Q: What does HSE12 give for Rh$_3$PtAl$_4$ in Pmmm (at 6 GPa)?
A: The lowest q = 0 optical phonon frequency ν$_{opt}$ (minus sign if imaginary) is 104.8 1/cm.

Q: What does PET-MAD-S 1.6 (machine-learned potential) give for CaZnGa$_3$ in I$\bar{4}$m2?
A: The enthalpy of formation is -0.43 eV per atom.

Q: What does r2SCAN meta-GGA give for BeHg3TeS3 in R3m (-1.6% uniaxial strain along [1-100]) (remark: without LO-TO splitting)?
A: The ω$_{max}$(Γ) is 516 1/cm.

Q: What does r2SCAN meta-GGA give for CuGaSTe in I212121?
A: The density ρ is 5.346 g/cm^3, the mean nearest-neighbour (NN) spacing is 2.398 Å, the lattice constant a is 5.655 Å, the cell length b is 5.715 Å, the cell length c is 11.26 Å and the mean distance d$_{avg}$ of the 4 nearest atoms from the Ga site is 2.474 Å.

Task: estimate the HSE06 hybrid DFT result for AgAuCd$_2$Ga$_2$Te$_6$ in P1.
Answer: ΔE$_{mix}$ vs. Cm AgCdGaTe$_3$ and Cm AuCdGaTe$_3$ -0.761 meV/atom

Task: estimate the GGA-PBEsol result for ordered Cd$_{0.25}$Zn$_{0.75}$Se$_{0.25}$Te$_{0.75}$ in Amm2 (+1% biaxial strain in the (010) plane, other dimensions held).
Answer: lowest q = 0 optical phonon frequency ν$_{opt}$ (minus sign if imaginary) 38.75 1/cm

Task: estimate the DFT-LDA result for MgBiSbF8 in Cm (remark: doubtful: it includes the strain energy of another functional's geometry).
Answer: enthalpy of formation -2.87 eV per atom

Task: estimate the GGA-PBEsol result for AgHg2InS4 in I-42m.
Answer: enthalpy of formation -0.32 eV per atom

Task: estimate the HSE06 hybrid DFT result for AuCu$_4$Sn$_3$ in Pmm2.
Answer: calculated band gap E$_g$ 0.00 eV

Task: estimate the OFR2 result for Ta2Ru3Al in Cmmm.
Answer: enthalpy of formation -0.54 eV per atom

Task: estimate the PET-MAD-S 1.6 (machine-learned potential) result for La4Pd2Zn2BC in I4/mmm (-1.2% uniaxial strain along [100]).
Answer: lowest q = 0 optical phonon frequency ν$_{opt}$ (minus sign if imaginary) 26.10 1/cm

Experimentally, unstrained Ga2Te5 (tetragonal, I4/m) has a = 7.913, c = 6.848 Å and a density of 5.85 g/cm³.
Q: What does r2SCAN meta-GGA give for Ga2Te5 in I4/m (+2.4% biaxial strain in the (001) plane)?
A: The lattice constant a is 8.338 Å, the cell length c is 6.869 Å, the density ρ is 5.406 g/cm^3, the mean nearest-neighbour (NN) spacing is 2.710 Å, the shortest Ga–X distance (X in the first shell) is 2.653 Å and the maximum distance from Ga to its first-shell neighbors is 2.653 Å.

Task: estimate the r2SCAN meta-GGA result for Si5CGe4 in I-4m2 (at 3 GPa).
Answer: lattice constant a 3.710 Å, cell length c 26.43 Å, density ρ 4.043 g/cm^3, mean nearest-neighbour (NN) spacing 2.257 Å, shortest C–X distance (X in the first shell) 2.087 Å and maximum distance from C to its first-shell neighbors 2.087 Å

Q: What does HSE06 hybrid DFT give for PtPd3Ge2Si2 in Amm2 (remark: doubtful: it includes the strain energy of another functional's geometry)?
A: The enthalpy of formation is -0.56 eV per atom.

Task: estimate the GGA-PBEsol result for Sr$_2$BiO$_2$ in I4/mmm.
Answer: calculated band gap E$_g$ 0.00 eV

Q: What does TM give for VZn3 in Cmcm?
A: The average DOS within approximately ±0.2 eV of the Fermi level is 0.520 states/eV per atom, the near-E$_F$ spin polarization is -26.09 % and the maximum atom-resolved spin moment is 0.797 Bohr magnetons.